With r²SCAN+U, we obtain for BaCuCo2F8 (P-1, No. 2) a formation energy of -2.60 eV/atom.